With DFT-r2SCAN, we obtain for MnGa₂Al₆ intermetallic [P6̄2m] (uniaxial strain ∥ [0001]: -1%) an electronic density of states near the Fermi level (within about 0.2 eV) of 0.283 states/eV per atom, a ΔE vs. the undeformed cell of 0.624 meV/atom and a tension-positive uniaxial stress of -1.245 GPa.
Calculations on YPt₂B₂ (yttrium platinum boride) [Fddd] with v2-sregTM yield an electronic density of states near the Fermi level (within about 0.2 eV) of 0.408 states/eV per atom.
With DFT-HSE06, we obtain for AgGaO2 [Pna21] (+1% biaxial strain in the (100) plane) a calculated minimum direct band gap of 1.931 eV and a median optical transition energy of 8.826 eV. As measured, unstrained AgGaO2 (β, cristobalite structure, Pna21) has a band gap of 2.18 eV.
Calculations on Mn₄Co₈SnPb₃ intermetallic [Pm3̄m] (uniaxial strain ∥ [001]: -0.8%) with DFT-PBEsol yield a cell volume per atom of 13.3 Å³/atom.
With DFT-PBEsol, we obtain for Cs₂Li₄Ac₂BiSb₃ [Cm] (remark: doubtful) an effective mass of electrons of 0.42 m_e.
With DFT-r2SCAN, we obtain for LaY₄In₅ intermetallic [P4/mmm] an electronic density of states near the Fermi level (within about 0.2 eV) of 0.484 states/eV per atom.
Calculations on RbYIn₂I₆ (rubidium yttrium indium iodide) [R3] with r2SCAN+rVV10 yield an orientationally averaged effective hole mass (harmonic average) of 0.886 m_e.
Calculations on TiCo₄Cu intermetallic [F4̄3m] with TM (remark: doubtful: it includes the strain energy of another functional's geometry) yield a formation enthalpy of -0.08 eV per atom.
Calculations on Ni₂AgPb intermetallic [P4/mmm] with DFT-PBEsol yield a cell volume per atom of 14.9 Å³/atom.
Calculations on BaScCuTe2Se [Cmc21] with PET-OMat-S (machine-learned potential) yield a formation enthalpy of -1.25 eV per atom.
Calculations on NbMo₃Se₇Te [P3m1] ((0001) biaxial strain, ε = +1%) with rev-vdW-DF2 yield a cell volume per atom of 21.7 Å³/atom.
With DFT-HSE06, we obtain for LiAgHgSiSe₄ [Pc] a calculated E_gap of 1.79 eV.
Calculations on PdAu5Zn4 [Cmmm] with DFT-PBEsol yield a cell volume per atom of 15.3 Å³/atom.
Calculations on Heusler MnCo₂Ge ((001) biaxial strain, ε = +0.8%) with PBEsol+DMFT yield a largest long-lived d-shell local moment in the paramagnetic state of 3.408 μB and a largest instantaneous d-shell moment m_inst of 3.587 μB.
Calculations on C₅H₄Br₂OS₂ [C2/c] (under an applied pressure of 1 GPa) with rVV10 (remark: doubtful: the result may have an error that comes from the set-up or the analysis) yield an effective mass of electrons of 1.40 m_e.
With DFT-r2SCAN, we obtain for In₂AgAu₃Sn₃ intermetallic [P3m1] (strained +2.25% in shear between [112̄0] and [0001]) (remark: doubtful) an electronic density of states near the Fermi level (within about 0.2 eV) of 0.288 states/eV per atom.